Q: What does GGA-PBEsol give for randomly distributed substitutional S on Al sites in Al3 Sc1 in Pm-3m (2.9 per 100 lattice sites, or 4% of the Al sites)?
A: The shortest S–S distance is 3.09 Å, the d_min(S–Sc) is 2.65 Å, the d_min(S–Al) is 2.51 Å, the shortest Sc–Sc distance is 3.59 Å, the d_min(Sc–Al) is 2.76 Å and the shortest Al–Al distance is 2.73 Å.